{"formula": "Fe_2/(2×1)-O/Mo(110) (θ_O = 0.5 ML, O at 3-fold hollow sites)", "case": "lowest energy found, reactions with the surface allowed", "xc": "r²SCAN+rVV10", "remark": "this method missed its lab check; it reacts with the surface, and a lower structure may well be missing", "per-atom dissociation energy of the supported cluster into isolated adatoms [eV]": 0.32, "energy per atom relative to the bulk metal [eV]": 1.21, "average energy per atom needed to remove all atoms of the cluster from the surface to vacuum as free atoms [eV]": 3.68}
{"formula": "2-atom Sb cluster on bare CoSi₂(111), ending in a Si-Co-Si trilayer", "case": "most stable cluster geometry obtained, surface reaction not included", "xc": "RPBE", "remark": "the same calculation in r2SCAN+rVV10 missed its lab check", "per-atom dissociation energy of the supported cluster into isolated adatoms [eV]": -0.28, "energy required to detach a single atom from the cluster onto the bare surface as an isolated adatom [eV]": -0.56, "average energy per atom needed to remove all atoms of the cluster from the surface to vacuum as free atoms [eV]": 3.00}
{"formula": "Fe_3 cluster on the clean MgO(100) surface", "case": "most stable cluster geometry obtained, surface reaction not included", "xc": "r²SCAN+rVV10", "remark": "this method missed its lab check; its magnetic state differs between methods; the flat form isn't level", "per-atom dissociation energy of the supported cluster into isolated adatoms [eV]": 0.54, "energy required to detach a single atom from the cluster onto the bare surface as an isolated adatom [eV]": 1.11, "energy per atom relative to the bulk metal [eV]": 2.64, "average energy per atom needed to remove all atoms of the cluster from the surface to vacuum as free atoms [eV]": 2.24}
{"formula": "a 5-atom Al cluster on bare Ge(100), with buckled dimers (p(2×2))", "case": "lowest form found, unreacted with the surface", "xc": "GGA-PBEsol", "remark": "the same calculation in r2SCAN+rVV10 missed its lab check; the intact adatom is only metastable; a much lower form may have been missed; rests on an intact structure that is metastable against reacting with the surface; the flat form isn't level", "per-atom dissociation energy of the supported cluster into isolated adatoms [eV]": 0.57}
{"formula": "a 4-atom In cluster on Si(111), with one CH3 on each top Si atom", "case": "lowest form found, unreacted with the surface", "xc": "HSE06+D3(BJ)//r²SCAN+rVV10", "remark": "the same calculation in r2SCAN+rVV10 missed its lab check", "per-atom dissociation energy of the supported cluster into isolated adatoms [eV]": 1.05, "average energy per atom needed to remove all atoms of the cluster from the surface to vacuum as free atoms [eV]": 1.43, "E_2 + E_2 − EN (adsorbed clusters, N the total number of atoms) [eV]": 1.74}
{"formula": "2-atom magnesium cluster supported on monolayer PtSe₂ in the 1T phase", "case": "most stable cluster geometry obtained, surface reaction not included", "xc": "HSE06+D3(BJ)//r²SCAN+rVV10", "remark": "the same calculation in r2SCAN+rVV10 missed its lab check", "per-atom dissociation energy of the supported cluster into isolated adatoms [eV]": 0.05, "energy required to detach a single atom from the cluster onto the bare surface as an isolated adatom [eV]": 0.11, "average energy per atom needed to remove all atoms of the cluster from the surface to vacuum as free atoms [eV]": 0.96}
{"formula": "6-atom Mg cluster on hydroxylated α-Al₂O₃(0001), with 15.3 bridging OH per nm²", "case": "most stable cluster geometry obtained, surface reaction not included", "xc": "HSE06+D3(BJ)//r²SCAN+rVV10", "remark": "the same calculation in r2SCAN+rVV10 missed its lab check", "per-atom dissociation energy of the supported cluster into isolated adatoms [eV]": 0.25, "average energy per atom needed to remove all atoms of the cluster from the surface to vacuum as free atoms [eV]": 0.84, "E_4 + E_2 − EN (adsorbed clusters, N the total number of atoms) [eV]": 0.32}
{"formula": "Fe_3 on hydroxylated m-HfO₂(-111) (2.3 terminal and 2.3 bridging OH groups per nm²)", "case": "most stable cluster geometry obtained, surface reaction not included", "xc": "GGA-PBEsol", "remark": "the same calculation in r2SCAN+rVV10 missed its lab check; rests on an intact structure that is metastable against reacting with the surface", "per-atom dissociation energy of the supported cluster into isolated adatoms [eV]": 1.15, "energy per atom relative to the bulk metal [eV]": 2.37, "average energy per atom needed to remove all atoms of the cluster from the surface to vacuum as free atoms [eV]": 3.29}
{"formula": "Sb_5 cluster on the clean TiC(100) surface", "case": "most stable cluster geometry obtained, surface reaction not included", "xc": "RPBE", "remark": "the same calculation in r2SCAN+rVV10 missed its lab check", "per-atom dissociation energy of the supported cluster into isolated adatoms [eV]": 0.49, "energy required to detach a single atom from the cluster onto the bare surface as an isolated adatom [eV]": 0.32, "average energy per atom needed to remove all atoms of the cluster from the surface to vacuum as free atoms [eV]": 2.51, "E_3 + E_2 − EN (adsorbed clusters, N the total number of atoms) [eV]": -0.01}
{"formula": "Co_5 cluster on the clean RuAl(110) surface", "case": "most stable cluster geometry obtained, surface reaction not included", "xc": "RPBE", "remark": "the same calculation in r2SCAN+rVV10 missed its lab check", "per-atom dissociation energy of the supported cluster into isolated adatoms [eV]": 0.31, "energy per atom relative to the bulk metal [eV]": 0.60, "average energy per atom needed to remove all atoms of the cluster from the surface to vacuum as free atoms [eV]": 3.76, "E_3 + E_2 − EN (adsorbed clusters, N the total number of atoms) [eV]": 1.07}
{"formula": "adsorbed Mg2 cluster on otherwise adsorbate-free wurtzite ZnO(10-10)", "case": "most stable cluster geometry obtained, surface reaction not included", "xc": "rev-vdW-DF2", "remark": "the same calculation in r2SCAN+rVV10 missed its lab check; rests on an intact structure that is metastable against reacting with the surface", "per-atom dissociation energy of the supported cluster into isolated adatoms [eV]": 0.01, "energy required to detach a single atom from the cluster onto the bare surface as an isolated adatom [eV]": 0.03, "energy per atom relative to the bulk metal [eV]": -0.60, "average energy per atom needed to remove all atoms of the cluster from the surface to vacuum as free atoms [eV]": 1.97}
{"formula": "5-atom Mn nucleus on a Pt(111) substrate", "case": "most stable cluster geometry obtained, surface reaction not included", "xc": "RPBE", "remark": "the same calculation in r2SCAN+rVV10 missed its lab check", "per-atom dissociation energy of the supported cluster into isolated adatoms [eV]": -0.08, "energy required to detach a single atom from the cluster onto the bare surface as an isolated adatom [eV]": -0.08, "average energy per atom needed to remove all atoms of the cluster from the surface to vacuum as free atoms [eV]": 3.45, "E_3 + E_2 − EN (adsorbed clusters, N the total number of atoms) [eV]": -0.08}
{"formula": "Sb_5 cluster on the clean InP(110) surface", "case": "most stable cluster geometry obtained, surface reaction not included", "xc": "GGA-PBEsol", "remark": "the same calculation in r2SCAN+rVV10 missed its lab check", "per-atom dissociation energy of the supported cluster into isolated adatoms [eV]": 0.77, "energy required to detach a single atom from the cluster onto the bare surface as an isolated adatom [eV]": 0.56, "average energy per atom needed to remove all atoms of the cluster from the surface to vacuum as free atoms [eV]": 3.02, "E_3 + E_2 − EN (adsorbed clusters, N the total number of atoms) [eV]": 1.35}
{"formula": "Bi_3 cluster on the clean NiAl(110) surface", "case": "most stable cluster geometry obtained, surface reaction not included", "xc": "r²SCAN+rVV10", "remark": "this method missed its lab check", "per-atom dissociation energy of the supported cluster into isolated adatoms [eV]": 0.11, "energy required to detach a single atom from the cluster onto the bare surface as an isolated adatom [eV]": 0.12, "average energy per atom needed to remove all atoms of the cluster from the surface to vacuum as free atoms [eV]": 3.46}
{"formula": "In_5 on clean rutile TiO₂(110)", "case": "most stable cluster geometry obtained, surface reaction not included", "xc": "rev-vdW-DF2", "remark": "the same calculation in r2SCAN+rVV10 missed its lab check; a larger cell may hold a lower, longer shape; depends on the slab's thickness", "per-atom dissociation energy of the supported cluster into isolated adatoms [eV]": -0.46, "average energy per atom needed to remove all atoms of the cluster from the surface to vacuum as free atoms [eV]": 2.22}